Simulation summary

With HSE, we obtain for a regular O atom near the amorphous Al2O3/bixbyite In2O3(001) interface (5.2 Å into the amorphous Al2O3 from interface 1, total charge +1, reaction: among the atoms of O-H, a step that breaks Al-O, Al-O and O-H and forms In-O, Al-O, Al-O, Al-O and O-H) (remark: one path at one site in one model; not checked against measurements) a reaction energy (negative = exothermic) of -0.58 eV.
Calculations on missing O atom near the interface of amorphous Al2O3 with amorphous InGaZn4O7 (6.4 Å into the amorphous InGaZn4O7 from interface 1, total charge +2, reaction: H in the O vacancy + H on a nearby anion → the vacancy + H2) with r²SCAN (remark: one path at one site in one model; the products have a lower arrangement; not checked against measurements) yield a reaction energy (negative = exothermic) of 1.11 eV.
With HSE, we obtain for an O vacancy near the interface of amorphous SiO2 on amorphous InGaZnO4 (0.7 Å into the amorphous InGaZnO4 from interface 2, total charge +1, reaction: H in the O vacancy → the vacancy + H on a nearby anion) (remark: one path at one site in one model; the reactants have a lower arrangement; the products have a lower arrangement; not checked against measurements) a reaction energy (negative = exothermic) of 0.33 eV.
Calculations on an Ga3≡N• dangling bond near the Al2O3/GaN(0001) interface (1.0 Å into the GaN from interface 2, the N face, (000-1), of GaN against Al2O3, total charge 0, reaction: N• + H2 → N-H + H) with RPBE (remark: one path at one site in one model; the start is hardly a minimum; not checked against measurements) yield a reaction energy (negative = exothermic) of -0.48 eV.
Calculations on missing O atom near the interface of amorphous HfO2 with amorphous InGaZn4O7 (0.8 Å into the amorphous HfO2 from interface 2, total charge +2, reaction: H in the O vacancy + H on a nearby anion → the vacancy + H2) with HISS (remark: one path at one site in one model; the reactants have a lower arrangement; the products have a lower arrangement; not checked against measurements) yield a reaction energy (negative = exothermic) of 0.14 eV.
With r2SCAN+rVV10, we obtain for a regular Si-N bond near the interface of nitrided SiO2 on 4H-SiC(11-20) (0.8 Å into the 4H-SiC from interface 1, total charge 0, reaction: among the atoms of Si-N + H2O, a step that breaks Si-O and O-H and forms Si-O, Si-O and N-H) (remark: one path at one site in one model; not checked against measurements) a reaction energy (negative = exothermic) of 0.58 eV.
With HISS, we obtain for missing O atom near the interface of amorphous HfO2 with amorphous SiO2 (0.8 Å into the amorphous SiO2 from interface 1, total charge +2, reaction: H in the O vacancy + H on a nearby anion → the vacancy + H2) (remark: one path at one site in one model; an end point may not be fully relaxed; may include a change elsewhere in the stack; the path dips below its start; the reactants have a lower arrangement; the products have a lower arrangement; not checked against measurements) a reaction energy (negative = exothermic) of -0.71 eV.
Calculations on dangling bond on a silicon atom with two nitrogen and one oxygen nearest neighbors, in the vicinity of the Si2N2O/Si(001) interface (3.5 Å into the amorphous Si2N2O from interface 1, total charge +1, reaction: among the atoms of Si-H + H on an anion, a step that breaks O-H and forms H-H) with HSE (remark: one path at one site in one model; the H2 is bound to the site; the end is hardly a minimum; not checked against measurements) yield a reaction energy (negative = exothermic) of 0.66 eV.